DFT results

| crystal | space group | system | functional | result |
|---|---|---|---|---|
| monoclinic Rh3Ni2 | C2/m | (100) slab, 11.3 Å thick | PBE | mean distance to the nearest neighbour 2.547 Å; distance between the film's outermost nuclei 10.21 Å; shortest distance between two atoms 2.506 Å |
| rhombohedral FeCl2 | R-3m | atomically thin sheet, 3 layers thick | rev-vdW-DF2 | mean distance to the nearest neighbour 2.449 Å; height between the outermost atoms 14.62 Å; mean spacing of the layers 5.900 Å |
| orthorhombic CsI3 | Pnma | (001) slab, 5.0 Å thick | r2SCAN | mean distance to the nearest neighbour 3.155 Å; distance between the film's outermost nuclei 5.031 Å; shortest distance between two atoms 2.850 Å |
| TiPdSi2 | Pmn21 | (100) surface, 7.8 Å film | PBEsol | mean distance to the nearest neighbour 2.493 Å; distance between the film's outermost nuclei 6.084 Å; shortest distance between two atoms 2.450 Å |